Computed values

We ran GGA-PBEsol on neutral hydrogen at an interstitial site in ordered Sn0.5Ge0.25Si0.25O2 in Cmmm (24-atom cell, μi = μi(pure element)) and found that its energy of formation is 0.99 eV.

We ran PET-OMAD-S (machine-learned potential) on the neutral selenium vacancy (next to 3 Ta) in TaMoSe4 in P-6m2 (24-atom cell, μi = μi(pure element)) (remark: doubtful: it includes the strain energy of another functional's geometry) and found that its energy of formation is 2.89 eV.

When neutral hydrogen at an interstitial site in ordered Ge0.1875Si0.8125 in Cm (32-atom simulation cell, Si-rich chemical potentials) is calculated with GGA-PBE, the energy of formation is 1.51 eV.

When the neutral chromium vacancy in CrPS4 in C2/m (36-atom cell, μi = μi(pure element)) is calculated with r2SCAN+rVV10, the energy of formation is 5.11 eV.

When a neutral sulfur-on-tungsten antisite defect in ordered W0.5Mo0.5S0.5Te1.5 in P3m1 (24-atom cell, μi = μi(pure element)) is calculated with DFT-LDA (remark: doubtful: it includes the strain energy of another functional's geometry), the energy of formation is 3.41 eV.

When the neutral magnesium vacancy in MgRuN2 in R3m (28-atom cell, μi = μi(pure element)) is calculated with SevenNet-0 (machine-learned potential), the energy of formation is 2.17 eV.

When neutral hydrogen at an interstitial site in ZnSe in P6422 (24-atom simulation cell, Zn-rich chemical potentials) is calculated with GGA-PBE (remark: doubtful), the energy of formation is 1.80 eV.

When the neutral molybdenum vacancy (site 1 of 4) in ordered MoS1.25Te0.75 in P3m1 (36-atom cell, μi = μi(pure element)) is calculated with PET-OMat-S+D3(BJ) (machine-learned potential), the energy of formation is 3.77 eV.